{"formula": "Li–Bi pair (neutral atoms, isolated)", "case": "most stable electronic state found, plus sign indicates excess positive charge on the Bi side", "xc": "scalar-relativistic r²SCAN", "electric dipole moment μ(r = 0.9 Å) [D]": -1.67, "electric dipole moment μ(r = 1 Å) [D]": -1.49, "electric dipole moment μ(r = 1.1 Å) [D]": -1.40, "electric dipole moment μ(r = 1.2 Å) [D]": -1.37, "electric dipole moment μ(r = 1.3 Å) [D]": -1.42, "electric dipole moment μ(r = 1.4 Å) [D]": -1.53}
{"formula": "gaseous [GaFCl2]2", "xc": "PBE0-D3(BJ)", "electric dipole moment [D]": 0.00, "E(HOMO) [eV]": -9.69, "calculated ε_LUMO − ε_HOMO [eV]": 7.47, "zero-point vibrational energy [kJ/mol]": 28.8, "standard molar entropy at 298 K [J/(mol K)]": 455, "calculated harmonic wavenumber of the strongest IR absorption band [cm^-1]": 466}